Task: estimate the rev-vdW-DF2 result for solid Re(C5H4NO)(CO)4 (C5H4NO has SMILES [O-]C=C1C=CC=N1) (P21/c phase, molecular solid, 4 formula units in each primitive cell) (remark: this method missed its lab check on differences between like compounds; a free molecule wasn't fully relaxed).
Answer: zero-point energy difference (gas − solid) -3.2 kJ/mol

Q: What does rev-vdW-DF2 give for the sublimation 1/2 Hf2(C8H14NO2)2(OiPr)6(s) → HfC17H35NO5(g) (C8H14NO2 has SMILES COCCN=C(C)C=C(C)[O-]) (hypothetical P-1 molecular crystal with the packing of its Zr counterpart, primitive cell with Z = 1) (remark: this method missed its lab check on differences between like compounds)?
A: The zero-point energy difference (gas − solid) is -7.2 kJ/mol.

Task: estimate the rev-vdW-DF2 result for solid Fe(C14H15)(C5Me5) (C14H15 has SMILES Cc1c2c(c(C)[c-]3cccc13)CCC2) (molecular crystal, space group P-1, 2 formula units per primitive cell) (remark: this method missed its lab check on differences between like compounds).
Answer: zero-point energy difference (gas − solid) -3.4 kJ/mol

Q: What does rev-vdW-DF2 give for solid C7H16BN (SMILES [BH3-][N+]12CCC(CC1)CC2) (molecular solid, SG P213, 4 f.u./primitive cell) (remark: this method missed its lab check on differences between like compounds)?
A: The zero-point energy difference (gas − solid) is -3.3 kJ/mol.

Q: What does rev-vdW-DF2 give for solid Mn(C14H23)2 (C14H23 has SMILES CC(C)c1cc(C(C)C)c(C(C)C)[cH-]1) (molecular solid, P-1, 1 f.u. per primitive cell) (remark: this method missed its lab check on differences between like compounds)?
A: The zero-point energy difference (gas − solid) is -3.1 kJ/mol.

Q: What does rev-vdW-DF2 give for solid Mn(C5H4I)(CO)3 (C5H4I has SMILES Ic1cc[cH-]c1) (molecular solid, SG P212121, 4 f.u./primitive cell) (remark: this method missed its lab check on differences between like compounds)?
A: The zero-point energy difference (gas − solid) is -2.5 kJ/mol.

Q: What does rev-vdW-DF2 give for the sublimation 1/2 Ga2(C2H6NO)2(Et)4(s) → GaC6H16NO(g) (C2H6NO has SMILES NCC[O-]) (molecular solid in P21/c, primitive cell of 2 formula units, assumed to pack like the corresponding aluminum compound) (remark: this method missed its lab check on differences between like compounds)?
A: The zero-point energy difference (gas − solid) is -3.2 kJ/mol.